DFT results

aluminum nitride (AlN) (P6_3mc), wurtzite-type, uniaxial tension along [0001] superimposed on a constant 8 GPa hydrostatic pressure, other stresses relaxed, stress and strain excluding the hydrostatic preload by DFT (PBEsol) (remark: not checked against measurements) => ideal tensile strength (ITS, first local maximum in true stress) 51.3 GPa, engineering strain at the peak of the tensile stress–strain curve 18.8 %